Simulation summary

Crystal & Space group & System & measured & Method & Remark & Result \\
\hline
AuIn2IrLi4 & P-6m2 & - & - & r²SCAN+SOC & - & heat of formation -0.3 eV per atom \\
lithium nitrate & R-3c & - & refractive index = 1.435 (trigonal, at 589 nm, least principal value) & PBEsol & - & wavenumber of the lowest-lying optical phonon at the Brillouin zone centre (negative if imaginary) 132.4 1/cm; mean electronic dielectric constant ε∞ 2.714; n_avg (long-wavelength limit, mean over directions) 1.647; birefringence (ne − no) -0.283 \\
AgV3 & Pm-3m & at p = 7.5 GPa & - & PBEsol+SOC & - & electronic DOS in a window of about ±0.2 eV centered on the Fermi energy 1.619 states/eV per atom; average Fermi velocity 2.446 10⁵ m/s \\
CoPt3 & P4/nmm & - & - & BEEF-vdW & - & electronic DOS in a window of about ±0.2 eV centered on the Fermi energy 1.390 states/eV per atom; spin polarization near the Fermi level -20.01 % \\
GaHgIr2 & P42/mmc & - & - & LAK & doubtful & reflectivity R(λ = 589 nm) 51.25 %; refractive index n (λ = 589 nm) 3.159; optical extinction coefficient at a wavelength of 589 nm 2.936; refractive index n (λ = 193 nm) 2.393 \\
Pd3Rh2 & R-3m & - & - & SG4 & - & mean atomic volume 14 A^3/atom \\
CoPt6Sn & P4/mmm & - & - & PET-OMat-S (machine-learned potential) & - & mean atomic volume 16 A^3/atom \\
Co3Ni2Pt & P2/m & - & - & r2SCAN & - & polycrystalline P-wave velocity 5.409 km/s; aggregate shear-wave velocity VS 2.765 km/s; Debye characteristic temperature from elastic data 406.7 K \\